[DFT (r2SCAN)] a-Ga-Zn-O (cation ratio Ga:Zn = 1:5), Zn atom (neighbours O at 1.94, 1.96 and 1.98 Å; nearest metal Ga at 2.80 Å; 1.84 Å from the defect) at an O vacancy (charge +1; the missing O was bonded to 1 Ga and 3 Zn; nearest metals Ga at 1.7 Å, Zn at 1.8 Å, Zn at 2.8 Å, Zn at 2.8 Å and Zn at 3.1 Å) (remark: not checked against measurements; a learned potential made the glass; the isotropic part lacks core polarization; this form is never the stable one in HSE06): a_iso(⁶⁷Zn) = 97.0 MHz, ⁶⁷Zn hyperfine tensor eigenvalue closest to zero = 85.0 MHz, principal ⁶⁷Zn hyperfine coupling constant of intermediate magnitude = 90.0 MHz, ⁶⁷Zn hyperfine tensor eigenvalue of greatest magnitude = 116 MHz
[LAK on r2SCAN geometries] InGaZnO4 in the amorphous state, Zn atom (neighbours O at 1.92 and 2.00 Å; H at 1.62 and 1.67 Å; nearest metal Ga at 3.01 Å; 1.62 Å from the defect) at an O vacancy holding two H (charge +1; as two H on metals; the missing O was bonded to 1 Ga and 2 Zn; nearest metals Zn at 1.7 Å, Zn at 2.6 Å, Ga at 3.5 Å, Zn at 3.5 Å and Zn at 3.5 Å) (remark: a learned potential made the glass; the isotropic part lacks core polarization; this form is never the stable one in HSE06): a_iso(⁶⁷Zn) = -88.0 MHz, ⁶⁷Zn hyperfine tensor eigenvalue closest to zero = -63.0 MHz, principal ⁶⁷Zn hyperfine coupling constant of intermediate magnitude = -93.0 MHz, ⁶⁷Zn hyperfine tensor eigenvalue of greatest magnitude = -107 MHz
[LAK on r2SCAN geometries] amorphous Ga-Zn oxide (Ga:Zn = 1:1), Zn atom (neighbours O at 1.89, 1.95 and 2.01 Å; nearest metal Ga at 2.62 Å; 2.51 Å from the defect) at an O vacancy holding one H (charge 0; as H on metal; the missing O was bonded to 2 Ga and 1 Zn; nearest metals Ga at 1.6 Å, Ga at 1.9 Å, Zn at 2.5 Å, Zn at 3.0 Å and Zn at 3.3 Å) (remark: not checked against measurements; a learned potential made the glass; the isotropic part lacks core polarization; this form is never the stable one in HSE06): a_iso(⁶⁷Zn) = 105 MHz, ⁶⁷Zn hyperfine tensor eigenvalue closest to zero = 91.0 MHz, principal ⁶⁷Zn hyperfine coupling constant of intermediate magnitude = 94.0 MHz, ⁶⁷Zn hyperfine tensor eigenvalue of greatest magnitude = 128 MHz
[DFT (r2SCAN)] a-InGaZnO (In:Ga:Zn = 1:1:4), Zn atom (neighbours O at 1.93, 1.93 and 2.04 Å; nearest metal Zn at 2.95 Å; 1.99 Å from the defect) at an O vacancy (charge +1; the missing O was bonded to 2 In and 2 Zn; nearest metals In at 1.7 Å, Zn at 2.0 Å, Zn at 2.3 Å, Ga at 3.0 Å and In at 3.1 Å) (remark: not checked against measurements; a learned potential made the glass; the isotropic part lacks core polarization; this form is never the stable one in HSE06): a_iso(⁶⁷Zn) = 66.7 MHz, ⁶⁷Zn hyperfine tensor eigenvalue closest to zero = 60.5 MHz, principal ⁶⁷Zn hyperfine coupling constant of intermediate magnitude = 61.7 MHz, ⁶⁷Zn hyperfine tensor eigenvalue of greatest magnitude = 77.9 MHz
[HSE06 on r2SCAN geometries] amorphous In-Ga-Zn oxide (In:Ga:Zn = 1:2:1), Zn atom (neighbours O at 1.98, 1.99, 2.00, 2.23 and 2.34 Å; nearest metal Zn at 2.94 Å; 4.29 Å from the defect) at interstitial H (charge 0; as H on metal; nearest metals Zn at 1.7 Å, Ga at 2.3 Å, Ga at 2.6 Å, Ga at 2.9 Å and Ga at 3.0 Å) (remark: a learned potential made the glass; the isotropic part lacks core polarization; this form is never the stable one in HSE06): a_iso(⁶⁷Zn) = 6.0 MHz, ⁶⁷Zn hyperfine tensor eigenvalue closest to zero = 5.1 MHz, principal ⁶⁷Zn hyperfine coupling constant of intermediate magnitude = 5.6 MHz, ⁶⁷Zn hyperfine tensor eigenvalue of greatest magnitude = 7.4 MHz
[DFT (r2SCAN)] a-Ga-Zn-O (cation ratio Ga:Zn = 1:2), Zn atom (neighbours O at 1.92, 1.92, 2.02 and 2.32 Å; nearest metal Ga at 2.87 Å; 2.09 Å from the defect) at an O vacancy (charge +1; the missing O was bonded to 4 Zn; nearest metals Zn at 1.7 Å, Zn at 2.1 Å, Zn at 2.1 Å, Zn at 2.6 Å and Zn at 3.2 Å) (remark: not checked against measurements; a learned potential made the glass; the isotropic part lacks core polarization; this form is never the stable one in HSE06): a_iso(⁶⁷Zn) = 10.3 MHz, ⁶⁷Zn hyperfine tensor eigenvalue closest to zero = 4.6 MHz, principal ⁶⁷Zn hyperfine coupling constant of intermediate magnitude = 10.2 MHz, ⁶⁷Zn hyperfine tensor eigenvalue of greatest magnitude = 16.0 MHz
[HSE06 on r2SCAN geometries] a-InGaZnO (In:Ga:Zn = 1:3:6), Zn atom (neighbours O at 1.94, 1.98, 2.09, 2.18 and 2.27 Å; nearest metal Ga at 2.94 Å; 7.83 Å from the defect) at an O vacancy holding one H (charge 0; as H on metal; the missing O was bonded to 1 Ga and 3 Zn; nearest metals Ga at 1.8 Å, Zn at 1.9 Å, Zn at 2.2 Å, Zn at 2.7 Å and Zn at 3.3 Å) (remark: not checked against measurements; a learned potential made the glass; the isotropic part lacks core polarization; this form is never the stable one in HSE06): a_iso(⁶⁷Zn) = 7.1 MHz, ⁶⁷Zn hyperfine tensor eigenvalue closest to zero = 6.7 MHz, principal ⁶⁷Zn hyperfine coupling constant of intermediate magnitude = 6.8 MHz, ⁶⁷Zn hyperfine tensor eigenvalue of greatest magnitude = 7.6 MHz
[LAK on r2SCAN geometries] a-In-Zn-O (cation ratio In:Zn = 1:3), Zn atom (neighbours O at 1.95, 1.98, 2.01 and 2.34 Å; nearest metal Zn at 2.79 Å; 2.11 Å from the defect) at an O vacancy (charge +1; the missing O was bonded to 1 In and 3 Zn; nearest metals In at 1.9 Å, Zn at 2.0 Å, Zn at 2.1 Å, Zn at 2.3 Å and Zn at 3.4 Å) (remark: not checked against measurements; a learned potential made the glass; it may ionize in a larger cell; the isotropic part lacks core polarization; this form is never the stable one in HSE06): a_iso(⁶⁷Zn) = 33.2 MHz, ⁶⁷Zn hyperfine tensor eigenvalue closest to zero = 30.7 MHz, principal ⁶⁷Zn hyperfine coupling constant of intermediate magnitude = 31.3 MHz, ⁶⁷Zn hyperfine tensor eigenvalue of greatest magnitude = 37.7 MHz
[LAK on r2SCAN geometries] a-InGaZnO (In:Ga:Zn = 1:1:2), Zn atom (neighbours O at 1.95, 1.98, 2.04 and 2.05 Å; nearest metal Zn at 2.91 Å; 2.74 Å from the defect) at interstitial H (charge 0; as H on metal; nearest metals Zn at 1.8 Å, Zn at 2.4 Å, Zn at 2.4 Å, Zn at 2.7 Å and Zn at 3.1 Å) (remark: a learned potential made the glass; the isotropic part lacks core polarization; this form is never the stable one in HSE06): a_iso(⁶⁷Zn) = -9.2 MHz, ⁶⁷Zn hyperfine tensor eigenvalue closest to zero = -8.9 MHz, principal ⁶⁷Zn hyperfine coupling constant of intermediate magnitude = -9.2 MHz, ⁶⁷Zn hyperfine tensor eigenvalue of greatest magnitude = -9.5 MHz
[DFT (r2SCAN)] a-InGaZnO (In:Ga:Zn = 5:1:6), Zn atom (neighbours O at 1.89, 2.04, 2.15, 2.19 and 2.47 Å; H at 1.78 Å; nearest metal Zn at 2.50 Å; 1.78 Å from the defect) at interstitial H (charge 0; as H on metal; nearest metals Zn at 1.8 Å, Zn at 1.8 Å, Zn at 1.8 Å, In at 2.9 Å and Zn at 3.3 Å) (remark: a learned potential made the glass; the structure isn't a minimum in HSE06; the isotropic part lacks core polarization; this form is never the stable one in HSE06): a_iso(⁶⁷Zn) = -19.5 MHz, ⁶⁷Zn hyperfine tensor eigenvalue closest to zero = -7.2 MHz, principal ⁶⁷Zn hyperfine coupling constant of intermediate magnitude = -20.9 MHz, ⁶⁷Zn hyperfine tensor eigenvalue of greatest magnitude = -30.2 MHz